Simulation summary

amorphous InGaZnO4 of low density (5.53 g/cm³), O atom (bonded to 1 In and 3 Zn; 2.46 Å from the defect) at an O vacancy (charge +2; the missing O was bonded to 2 Ga and 3 Zn; nearest metals Zn at 2.1 Å, Ga at 2.2 Å, Zn at 2.4 Å, Zn at 2.4 Å and Ga at 2.8 Å)
functional: DFT-r2SCAN
remark: such values missed their lab check; a learned potential made the glass; includes a lasting rearrangement of the glass
¹⁷O C_Q: 2.62 MHz
quadrupole asymmetry parameter η: 0.49

amorphous In-Ga-Zn oxide (In:Ga:Zn = 2:1:1), O atom (bonded to 3 In; 3.39 Å from the defect) at interstitial H (charge +1; as a hydroxyl; nearest metals Ga at 2.3 Å, In at 2.4 Å, Ga at 2.5 Å, Ga at 2.8 Å and In at 3.0 Å)
functional: DFT-r2SCAN
remark: such values missed their lab check; a learned potential made the glass
¹⁷O C_Q: 5.43 MHz
quadrupole asymmetry parameter η: 0.43

amorphous In-Ga-Zn oxide (In:Ga:Zn = 1:1:2), O atom (bonded to 4 Zn at 1.93 to 2.10 Å), defect-free, quenched sample 5
functional: DFT-r2SCAN
remark: such values missed their lab check; a learned potential made the glass
¹⁷O C_Q: 2.72 MHz
quadrupole asymmetry parameter η: 0.65

amorphous InGaZnO_x (In/Ga/Zn molar ratio 4/2/3), O atom (bonded to 1 In and 2 Zn at 1.91 to 2.13 Å), defect-free, quenched sample 4
functional: DFT-r2SCAN
remark: such values missed their lab check; a learned potential made the glass
¹⁷O C_Q: 4.09 MHz
quadrupole asymmetry parameter η: 0.86

amorphous In-Ga oxide (In:Ga = 3:1), O atom (bonded to 4 In; 2.92 Å from the defect) (the lower in coupling of 2 such) at an O vacancy holding two H (charge +2; as one H on metal and a hydroxyl; the missing O was bonded to 3 In; nearest metals In at 1.8 Å, In at 2.2 Å, In at 2.3 Å, In at 3.7 Å and In at 3.7 Å)
functional: HSE06 on r²SCAN geometries
remark: such values missed their lab check; a learned potential made the glass
¹⁷O C_Q: 3.59 MHz

amorphous In-Ga-Zn oxide (In:Ga:Zn = 1:1:4), O atom (bonded to 2 Ga and 1 Zn; 3.25 Å from the defect) at an O vacancy (charge +2; the missing O was bonded to 1 In, 1 Ga and 2 Zn; nearest metals Zn at 1.7 Å, Zn at 2.1 Å, Ga at 2.3 Å, In at 2.7 Å and Zn at 3.1 Å)
functional: HSE06 on r²SCAN geometries
remark: such values missed their lab check; a learned potential made the glass
¹⁷O C_Q: 5.61 MHz

amorphous InGaZnO_x (In/Ga/Zn molar ratio 5/1/6), O atom (bonded to 4 Zn; 2.98 Å from the defect) at interstitial H (charge -1; as a hydroxyl; nearest metals Zn at 2.3 Å, Zn at 2.4 Å, Zn at 2.8 Å, Zn at 2.8 Å and In at 2.8 Å)
functional: HSE06 on r²SCAN geometries
remark: such values missed their lab check; a learned potential made the glass; it may ionize in a larger cell; metals trap two of the electrons, and in HSE06 such forms are almost never as stable as charge +1; includes a lasting rearrangement of the glass
¹⁷O C_Q: 1.02 MHz

a-InGaO (In:Ga = 1:5), O atom (bonded to 2 In and 1 Ga; 3.59 Å from the defect) at an O vacancy (charge 0; the missing O was bonded to 2 In and 2 Ga; nearest metals In at 2.0 Å, In at 2.0 Å, Ga at 2.1 Å, Ga at 2.5 Å and Ga at 3.1 Å)
functional: HSE06 on r²SCAN geometries
remark: such values missed their lab check; a learned potential made the glass
¹⁷O C_Q: 5.93 MHz

a-GaZnO (Ga:Zn = 1:2), O atom (neighbours Ga at 1.86 Å (which has 4 O), Ga at 1.88 Å (4 O), Zn at 2.11 Å (4 O); 2.46 Å from the defect) at interstitial H (charge -1; as H on metal; nearest metals Zn at 1.6 Å, Zn at 1.8 Å, Ga at 2.8 Å, Ga at 2.9 Å and Ga at 3.1 Å)
functional: LAK on r²SCAN geometries
remark: such values missed their lab check; a learned potential made the glass; usually not the lowest form at this charge
¹⁷O C_Q: 6.05 MHz
quadrupole asymmetry parameter η: 0.64

amorphous In-Ga-Zn oxide (In:Ga:Zn = 1:3:6), O atom (bonded to 1 In, 1 Ga and 2 Zn; 3.83 Å from the defect) at an O vacancy (charge 0; the missing O was bonded to 1 In, 2 Ga and 1 Zn; nearest metals Ga at 1.7 Å, Ga at 1.7 Å, Zn at 1.8 Å, In at 2.7 Å and Ga at 3.2 Å)
functional: LAK on r²SCAN geometries
remark: such values missed their lab check; a learned potential made the glass
¹⁷O C_Q: -3.14 MHz

a-InZnO (In:Zn = 2:1), O atom (neighbours Zn at 1.96 Å (which has 4 O), In at 2.16 Å (5 O), In at 2.31 Å (5 O), In at 2.38 Å (6 O); 2.37 Å from the defect) at an O vacancy (charge +2; the missing O was bonded to 4 In; nearest metals In at 2.0 Å, In at 2.1 Å, In at 2.3 Å, In at 2.6 Å and In at 3.4 Å)
functional: LAK on r²SCAN geometries
remark: such values missed their lab check; a learned potential made the glass
¹⁷O C_Q: -1.36 MHz
quadrupole asymmetry parameter η: 0.48

amorphous InGaZnO_x (In/Ga/Zn molar ratio 5/1/3), O atom (bonded to 2 Ga and 1 Zn; 2.83 Å from the defect) at an O vacancy holding two H (charge 0; as two H on metals; the missing O was bonded to 3 In and 1 Ga; nearest metals Ga at 1.9 Å, In at 2.3 Å, In at 2.3 Å, In at 2.4 Å and In at 3.5 Å)
functional: LAK on r²SCAN geometries
remark: such values missed their lab check; a learned potential made the glass
¹⁷O C_Q: 4.54 MHz

amorphous Ga2O3, O atom (bonded to 3 Ga; 3.62 Å from the defect) at interstitial H (charge -1; as a hydroxyl; nearest metals Ga at 2.4 Å, Ga at 2.5 Å, Ga at 2.5 Å, Ga at 2.6 Å and Ga at 2.9 Å)
functional: LAK on r²SCAN geometries
remark: such values missed their lab check; a learned potential made the glass; metals trap two of the electrons, and in HSE06 such forms are almost never as stable as charge +1
¹⁷O C_Q: 5.68 MHz

amorphous InGaZnO_x (In/Ga/Zn molar ratio 3/2/1), O atom (neighbours Ga at 1.82 Å (which has 4 O), Zn at 2.05 Å (4 O), Zn at 2.12 Å (5 O), In at 2.18 Å (5 O); 2.57 Å from the defect) at an O vacancy (charge 0; the missing O was bonded to 2 In and 1 Ga; nearest metals In at 1.7 Å, In at 1.8 Å, Ga at 2.4 Å, In at 3.0 Å and Ga at 3.4 Å)
functional: LAK on r²SCAN geometries
remark: such values missed their lab check; a learned potential made the glass; the sign means little, as η is near 1
¹⁷O C_Q: -2.34 MHz
quadrupole asymmetry parameter η: 0.92

amorphous InGaZnO_x (In/Ga/Zn molar ratio 1/3/2), O atom (bonded to 1 In and 2 Ga; to 2 Ga and 1 Zn without the defect; 3.88 Å from the defect) at an O vacancy holding one H (charge -1; as H on metal; the missing O was bonded to 1 In, 1 Ga and 1 Zn; nearest metals Zn at 1.8 Å, In at 2.3 Å, Ga at 2.8 Å, Zn at 3.2 Å and Ga at 3.5 Å)
functional: HSE06 on r²SCAN geometries
remark: such values missed their lab check; a learned potential made the glass; metals trap two of the electrons, and in HSE06 such forms are almost never as stable as charge +1; includes a lasting rearrangement of the glass
¹⁷O C_Q: 4.62 MHz

amorphous InGaZnO_x (In/Ga/Zn molar ratio 4/1/1), O atom (bonded to 3 In at 2.05 to 2.22 Å), defect-free, quenched sample 2
functional: r²SCAN with semicore states
remark: such values missed their lab check; a learned potential made the glass
¹⁷O C_Q: 5.63 MHz

a-GaZnO (Ga:Zn = 1:1), O atom (neighbours Ga at 1.78 Å (which has 4 O), Ga at 1.82 Å (3 O); 3.84 Å from the defect) at an O vacancy holding one H (charge -1; as H on metal; the missing O was bonded to 2 Ga and 2 Zn; nearest metals Zn at 1.9 Å, Ga at 2.1 Å, Ga at 2.1 Å, Zn at 2.2 Å and Zn at 3.2 Å)
functional: LAK on r²SCAN geometries
remark: such values missed their lab check; a learned potential made the glass; metals trap two of the electrons, and in HSE06 such forms are almost never as stable as charge +1
¹⁷O C_Q: 4.26 MHz
quadrupole asymmetry parameter η: 0.53

amorphous InGaZnO_x (In/Ga/Zn molar ratio 10/1/1), O atom (bonded to 3 In at 2.04 to 2.10 Å) (the higher in coupling of 2 such), defect-free, quenched sample 4
functional: LAK on r²SCAN geometries
remark: such values missed their lab check; a learned potential made the glass
¹⁷O C_Q: 6.11 MHz

amorphous In-Ga oxide (In:Ga = 1:1), O atom (bonded to 2 In and 1 Ga at 1.83 to 2.12 Å) (the lower in coupling of 2 such), defect-free, quenched sample 4
functional: HSE06 on r²SCAN geometries
remark: such values missed their lab check; a learned potential made the glass
¹⁷O C_Q: 3.49 MHz